crystal & symmetry & case & functional & remark & result \\
\hline
Li2Nb5Pd & #129 & - & r2SCAN meta-GGA & - & enthalpy of formation -0.10 eV per atom \\
ScAlN2 & P3m1 & - & r2SCAN meta-GGA & - & calculated band gap Eg 3.33 eV \\
ordered GeSb0.5As1.5 & #55 & - & r2SCAN+rVV10 & - & net magnetic moment μ 0.00 μB per atom \\
Pd2AgZn(331) slab & #139 & - & r2SCAN meta-GGA & - & γ_surf 1.39 J/m² \\
bismuth chromite & #161 & - & r2SCAN+U & - & modulus of rigidity (G) 77 GPa; E 194 GPa \\
CaPtSn2O6 & Cmmm & - & r2SCAN meta-GGA & - & modulus of rigidity (G) 76 GPa; E 200 GPa \\
Bi4Ta6Nb12O13 & P4/mmm & - & r2SCAN meta-GGA & the magnetic order is undecided & net magnetic moment μ 0.03 μB per atom \\
Sr2LaGe3O9 & #164 & - & r2SCAN+rVV10 & - & density 6.48 g/cm3; energy above the lowest-energy combination of other phases 103 meV atom⁻¹; cohesive energy Ec 5.63 eV per atom; DOS at the Fermi level 0.05 per eV per atom \\
BiV3O9 & C2/m & - & r2SCAN meta-GGA & - & clamped-ion permittivity ε∞ computed with the r2SCAN functional 6.24 \\
Ba2ZrTeO6 & #225 & wavelength: 589 & HSE06 with independent particles, at long wavelengths & - & long-wavelength refractive index (HSE06-IPA) 2.20; long-wavelength birefringence in the independent-particle approximation with HSE06 bands 0.000 \\
BaCaMgTe3 & #62 & - & r2SCAN meta-GGA & - & net magnetic moment μ 0.00 μB per atom \\
Ti3Sn11O7 & P1 & - & r2SCAN meta-GGA & - & net magnetic moment μ 0.00 μB per atom \\
CaIrSi & P4/nmm & spin-orbit: if heavy & Ziman's formula (on r2SCAN's electron-phonon coupling, with PBEsol's spin-orbit correction) & - & temperature coefficient of the phonon-limited resistivity at room temperature (r2SCAN, with any spin-orbit correction) 0.382 % per K \\
KNaFe2P2O8 & #11 & - & a learned potential, harmonic, on a structure that the potential relaxed and DFT didn't & - & minimum optical mode frequency at Γ from a machine-learning force field (MLFF, imaginary modes negative) -51 cm-1; maximum phonon frequency at Γ from a machine-learned interatomic potential (no NAC) 1119 cm-1; phonon ω_min over cell-doubling q (ML potential, < 0 if imaginary) -72 cm-1; imaginary soft-mode frequency from an ML potential (most negative value, 0 if none) -72 cm-1; MLIP maximum phonon frequency 1154 cm-1 \\
Mg8Ni3Mn2O13 & #1 & temperature: 300 & Boltzmann equation in the hybrid HSE06 & - & avg. phonon linewidth/frequency (300 K, BTE, HSE06) 1.40 % \\
boron arsenide(001) slab & #136 & - & r2SCAN meta-GGA & - & γ_surf 1.13 J/m² \\
Y4Sn2Se5 & #71 & - & r2SCAN meta-GGA & - & net magnetic moment μ 0.00 μB per atom \\
Sc8Co7Rh & #221 & - & r2SCAN meta-GGA & - & bulk modulus B0 105 GPa \\
Li3Y2GaN4 & P-3m1 & - & r2SCAN meta-GGA & - & net magnetic moment μ 0.00 μB per atom \\
Na2Pt3Pb5 & #36 & - & r2SCAN meta-GGA & - & cell volume per atom 24.0 Å3/atom \\
BaZnBr4 & #52 & - & HSE06 hybrid DFT & - & calculated band gap Eg 5.09 eV \\
calcium monophosphide & #189 & - & r2SCAN meta-GGA & - & bulk modulus B0 56 GPa \\
TaPd2(031) slab & #71 & - & r2SCAN+rVV10 & - & E_vac − EF 4.79 eV \\
LiZnSi3N5 & #4 & - & r2SCAN with the gap of HSE06, with independent particles & - & highest principal refractive index n_max (λ → ∞) 2.04; E0 (Wemple-DiDomenico model) 10.4 eV \\
Cs4OF2 & Cmmm & - & r2SCAN, of the electrons alone, at long wavelengths & - & refractive index 1.769; optical anisotropy Δn 0.045 \\
HfBeGa2 & #123 & - & DFT (PBEsol) & - & cell volume per atom 14.7 Å3/atom \\
CaSc7O8 & #225 & - & r2SCAN meta-GGA & - & calculated band gap Eg 0.00 eV \\
Mg15Ti2O14NF4 & #10 & - & r2SCAN meta-GGA & - & variation of reflectance R with polarisation at 555 nm 15 points \\
cesium platinide & #194 & spin-unpolarized & r2SCAN+rVV10 & - & density 7.08 g/cm3; cohesive energy Ec 2.65 eV per atom \\
GaAl2C & #164 & - & r2SCAN meta-GGA & - & density 4.13 g/cm3; cohesive energy Ec 4.34 eV per atom; DOS at the Fermi level 0.206 per eV per atom \\
Nb5C4N & #12 & - & isotropic Eliashberg theory in PBEsol & - & superconducting transition temperature from isotropic Eliashberg theory 15.4 K \\
HgTe4 & #152 & temperature: 300 & Boltzmann equation in r2SCAN+rVV10 & - & average lattice thermal conductivity at room temperature from the Boltzmann transport equation with r2SCAN 0.52 W/(m·K); minimum principal component of κph(300 K) from the BTE at the r²SCAN level 0.48 W/(m·K); κL anisotropy (max/min) at room temperature from the r²SCAN phonon BTE 1.30; average frequency-normalised phonon linewidth at room temperature (Boltzmann transport, r2SCAN) 3.25 %; relative coherence contribution to the lattice thermal conductivity at room temperature (BTE, r2SCAN) 17.25 % \\